{"compound": "CdCN₂", "space_group": "R3m, rhombohedral", "method": "HSE06", "calculated energy band gap [eV]": 2.93}
{"compound": "Na₂HfSe₃", "space_group": "C2/m, monoclinic", "method": "r²SCAN+rVV10", "formation enthalpy [eV/atom]": -1.53}
{"compound": "NbPdCu₄", "space_group": "F4̄3m, cubic", "method": "linear response in PBEsol", "electron-phonon coupling parameter λ_el-ph": 0.56}
{"compound": "TaNb₂GaB₄", "space_group": "P6̄m2, hexagonal", "method": "linear response in PBEsol", "electron-phonon coupling parameter λ_el-ph": 0.39}
{"compound": "K₃AuCd₂Sn₂", "space_group": "C2/m, monoclinic", "method": "r²SCAN+rVV10", "formation enthalpy [eV/atom]": -0.28}
{"compound": "2H-Ge₀.₅Si₀.₅", "method": "r²SCAN+rVV10", "largest principal effective mass of holes [m_0]": 0.52, "separation ΔE between the top valence band and the next lower band at the hole band edge [eV]": 0.00, "minimum energy separation to the next conduction band for states near the CBM [eV]": 0.26, "smallest energy separation to the next band among states near the valence band maximum [eV]": 0.00, "N_v*K* (electrons)": 13.3}
{"compound": "YPd₅Be₂", "space_group": "I4/mmm, tetragonal", "method": "r2SCAN", "density [g/cm³]": 9.35, "formation energy with respect to competing phases [meV per atom]": 36, "cohesive energy per atom [eV/atom]": 4.75, "DOS(E_F) [per eV per atom]": 0.27}
{"compound": "PuPt₄Ge₁₂", "space_group": "Im3̄, cubic", "method": "r2SCAN", "density [g/cm³]": 9.78, "formation energy with respect to competing phases [meV per atom]": 22, "cohesive energy per atom [eV/atom]": 4.62, "DOS(E_F) [per eV per atom]": 0.56}